Calculations on ZrVW₄ (F-43m, no. 216) with GGA-PBEsol yield a density of states within about 0.2 eV of the Fermi energy of 0.653 states/eV per atom, a Hill-averaged shear modulus GH of 89.56 GPa, a Hill-averaged Young's modulus of 238.5 GPa, an elastic stiffness constant C11 of 332.8 GPa, an elastic stiffness constant C12 of 187.1 GPa and an elastic stiffness constant C44 of 102.8 GPa.

With r²SCAN, we obtain for VFe (P21/m) (remark: not the ground state; doubtful: the cells may differ in a second way, such as a distortion that only some of them made, so their differences needn't come from the stated change; without LO-TO splitting) a maximum zone-center phonon frequency (no LO-TO splitting) of 298 cm⁻¹.

With r²SCAN, we obtain for Pd8SnGe (C2/m) a mass per unit volume of 10.40 g/cm^3, an average nearest-neighbor distance ⟨dNN⟩ of 2.513 Å, an a of 8.218 Å, a lattice parameter b of 7.962 Å, a c lattice constant of 5.481 Å and a conventional-cell β of 111.8 deg.

Calculations on BaInGa₃ (I-4m2, no. 119) (+2% (001) biaxial strain) with GGA-PBEsol yield a density of states within about 0.2 eV of the Fermi energy of 0.283 states/eV per atom, a strain energy per atom of 4.027 meV per atom and a direction-averaged in-plane stress σip (positive for tension) of 1.365 GPa.